Simulation summary

formula & system & theory & remark & result \\
\hline
interstitial H in amorphous In-Ge oxide (In:Ge = 5:1) & 155-atom sample no. 6, Fermi level at the conduction band minimum, against ½H2 & HISS & a learned potential made the glass; not checked against measurements & formation energy at the most stable site in charge state +1 -1.09 eV; formation energy at the energetically preferred site for net charge -1, taking only the hydride form for the -1 state 0.66 eV \\
gaseous GaH2(NiPr2) & name: (diisopropylamido)dihydridogallium & binary-encounter-Bethe (BEB) theory on G0W0 levels//ωB97X-D3(BJ) & this method missed its lab check & maximum total electron ionization cross section σ$_{max}$ 24.0 Å² \\
otherwise H-terminated Si(110) & band of the bend of SiH bonded to three Si (4 modes per cell) at the reacting site before the step Br* + H* → HBr(g) (at two bonded surface atoms (Ge-Br and Ge-H)), 1.3 nm² surface cell & DFT-PBEsol & not checked against measurements & integrated IR absorption intensity per cell, polarised along the surface normal 1.4 km/mol \\
short-circuited capacitor of tetragonal P4mm PbZr$_{0.5}$Ti$_{0.5}$O$_3$(001) with Co-terminated CoAl(001) electrodes & 17 cation planes thick, ending in PbO, ordered alloy, CsCl-type CoAl strained to fit the film, abrupt single-domain model, at the interface that the polarization points toward & r2SCAN+rVV10 & not checked against measurements & d(outermost film cations–first electrode plane) 2.18 Å; rumpling of the electrode's first atomic plane 0.36 Å; Bader charge summed over the near half of the electrode, per interface area 0.01 e/nm²; mean Bader charge q$_{Bader}$ of the film's outermost O -1.22 e; furthest extent of the film's oxygen beyond its last cation layer towards the electrode 0.02 Å \\